Formula & Symmetry & Case & Functional & Remark & top zone-centre optical mode [cm⁻¹] \\
\hline
InGaNAs & Pm & - & DFT-PBEsol & without LO-TO splitting & 526 \\
SrPbF6 & P312 & - & PET-MAD-S 1.6 (machine-learned potential) & without LO-TO splitting & 539 \\
MoTi5N6 & P4/mmm & - & DFT-PBEsol & without LO-TO splitting & 611 \\
WIr2Ni & I4/mmm & - & DFT (r2SCAN) & without LO-TO splitting & 230 \\
VNO5 & P4/nmm & - & PET-OMat-S+D3(BJ) (machine-learned potential) & without LO-TO splitting & 998 \\
BaSrCu4 & P6/mmm & - & PET-OMat-S (machine-learned potential) & without LO-TO splitting & 166 \\
Ra2MgSeO6 & Fm-3m & - & hybrid DFT (HSE06) & without LO-TO splitting & 662 \\
AgBSe2 & Cc & under 2 GPa pressure & hybrid DFT (HSE06) & without LO-TO splitting & 835 \\
FeB & P-6m2 & - & hybrid DFT (HSE06) & without LO-TO splitting & 648 \\
AgHg2BSe4 & I-4 & under biaxial strain of -0.8% in the (001) plane & DFT (r2SCAN) & without LO-TO splitting & 537 \\
GeSi11C2 & R3m & uniaxially strained by -1.6% along [0001] & DFT (r2SCAN) & without LO-TO splitting & 755 \\
BaCuBSe3 & C2/m & - & MACE-MPA-0 (machine-learned potential) & without LO-TO splitting & 683 \\
TiGeO4 & I-4m2 & under biaxial strain of +1.2% in the (001) plane & DFT-PBEsol & without LO-TO splitting & 712 \\
hexagonal VSi2 & - & ε = +2.4% along [11-20], all other strain components zero & DFT-PBEsol & without LO-TO splitting & 421 \\
scheelite-type LaAsO4 & - & under 1.5 GPa pressure & r2SCAN+D3(BJ)-ATM & without LO-TO splitting & 841 \\
CdZn3TeSe3 & Pm & - & PET-MAD-S 1.6 (machine-learned potential) & without LO-TO splitting & 215 \\
Lu5N4 & R-3m & on the lattice of Sc5N4 & rVV10 & without LO-TO splitting & 626 \\
FrAg3S2 & P-3m1 & - & PET-MAD-S 1.6 (machine-learned potential) & doubtful: it relaxed to a cell whose proportions differ from the given one's by over 8%; without LO-TO splitting & 332 \\
Ta5Pt & C2/m & under biaxial strain of -0.75% in the (100) plane & EAM (force field) & without LO-TO splitting & 165 \\
Zr2ZnC & P63/mmc & - & DFT-PBEsol & without LO-TO splitting & 573 \\
AgNaSn2I6 & R3 & - & DFT (r2SCAN) & without LO-TO splitting & 142 \\
MnPd2PtO6 & Cmmm & +1.5% equibiaxial strain in (001), other strain components zero & DFT-PBEsol & doubtful; without LO-TO splitting & 698 \\
Heusler TiCo2Al & Fm-3m & - & DFT (r2SCAN) & without LO-TO splitting & 352 \\
In2Ga3P4Sb & R3m & - & SOGGA & without LO-TO splitting & 364 \\
ThNBr & P4/nmm & under biaxial strain of -0.5% in the (001) plane & PET-OMat-S (machine-learned potential) & doubtful: it relaxed to a cell whose proportions differ from the given one's by over 8%; without LO-TO splitting & 584 \\
Ag2SnPbBr6 & Cm & under biaxial strain of -1% in the (001) plane & DFT (r2SCAN) & without LO-TO splitting & 155 \\
CdMgO2 & P63/mmc & - & DFT (r2SCAN) & without LO-TO splitting & 864 \\
YNiB2 & Amm2 & uniaxially strained by +1.5% along [100] & CHGNet 0.3.0 (machine-learned potential) & without LO-TO splitting & 892 \\
Ga5P4Bi & R3m & - & SevenNet-0 (machine-learned potential) & without LO-TO splitting & 325 \\
MgPbZnSe3 & P3m1 & - & BLYP & without LO-TO splitting & 264 \\
CsLiMgTe2 & I-4m2 & - & DFT-PBEsol & without LO-TO splitting & 311 \\
Pt4Sn & I4/m & - & HSE12s & without LO-TO splitting & 160 \\